Compound, Space group, Functional, Result
Mn5Fe2H12, R3, DFT (r2SCAN), bulk modulus 61 GPa
Ga4Al2P4S3, Pmn21, r2SCANh, ε_inf 6.60; lowest zone-center optical phonon frequency 32 cm-1; maximum zone-center phonon frequency with LO-TO splitting 568 cm-1
YScSe2, Fd-3m, DFT (r2SCAN), magnetic moment per atom 0.00 Bohr magnetons per atom
TiWIr2Pt2Zn2, P-4m2, DFT (r2SCAN), bulk modulus 243 GPa
TiOSe(110) surface, I4/m, r2SCAN+rVV10, surface energy γ 0.44 J m-2
6H-GaAs, -, r2SCAN+rVV10, magnetic moment per atom 0.00 Bohr magnetons per atom
Rb2BaPb2UO9(01-11) surface, P-3m1, DFT (r2SCAN), surface energy γ 0.81 J m-2
ZrSn2O6, Pbcn, "r2SCAN, Reuss's bound at 300 K", Reuss bulk modulus K_R at 300 K (r2SCAN) 185.5 GPa
Na2BeSi5, I-42d, hybrid DFT (HSE06), calculated energy band gap 0.93 eV
MgHfB4, P6/mmm, DFT (r2SCAN), calculated energy band gap 0.00 eV
La2SnS5, Pbam, hybrid DFT (HSE06), calculated smallest direct gap 0.73 eV
K2MgH4, I4/mmm, hybrid DFT (HSE06), calculated smallest direct gap 4.96 eV